## AgTaHf (P4/nmm, no. 129)
HSE06 results
E_f: -0.04 eV atom⁻¹

## GaPdCaBa (R3m, no. 160)
PET-OMAD-S (machine-learned potential) results
E_f: -0.52 eV atom⁻¹